Compound	Symmetry	Method	Remark	Result
K$_4$Ge(P$_2$S$_6$)$_2$	C2/c, no. 15	BLYP	it relaxed far from the starting structure	formation energy from the elements -0.69 eV atom⁻¹
1T-NiTe$_2$	-	PBE0	-	magnetization M 0.11 Bohr magnetons per atom